PBEsol on HSE06 bands gives electrons in chalcopyrite CdSiAs2 (space group I-42d) a drift mobility along the a axis at 300 K of 4100 cm²/Vs and a μ$_{drift}$ (∥ c, 300 K) of 5000 cm²/Vs.
r²SCAN + SOC gives Ag$_{2}$GeS$_{3}$ (space group Imm2, orthorhombic) (remark: The undoped crystal's own electrons and holes change the coefficient by 10 μV/K or more up to 10¹⁹ per cm³ at 300 K, up to 10²⁰ at 600 K and up to 10²⁰ at 900 K, and the second set's often at heavier doping and lower temperature too. Those values, of which some even have their sign reversed, hang on the gap, and on giving electrons and holes the same relaxation time. r2SCAN usually makes a gap too narrow. HSE06 gives these bands a gap of 0.80 eV) an intrinsic charge-carrier density (n$_{i}$, 300 K) of 4.5e+17 cm⁻³, an intrinsic charge-carrier density (n$_{i}$, 600 K) of 5.7e+18 cm⁻³ and an intrinsic charge-carrier density (n$_{i}$, 900 K) of 2.1e+19 cm⁻³.
HSE06 + SOC predicts that Ag$_{2}$ZnSnTe$_{3}$S (space group Cm, monoclinic) has an intrinsic charge-carrier density (n$_{i}$, 300 K) of 1.2e+15 cm⁻³, an intrinsic charge-carrier density (n$_{i}$, 600 K) of 2.5e+17 cm⁻³ and an intrinsic charge-carrier density (n$_{i}$, 900 K) of 2.5e+18 cm⁻³.
HSE06 + SOC gives n-type carriers in ordered In$_{0.875}$Al$_{0.125}$As (space group F-43m, cubic) a Seebeck coefficient (1e+18 cm⁻³ doping, 600 K) of -206 uV/K and a Seebeck coefficient (1e+19 cm⁻³ doping, 600 K) of -77 uV/K.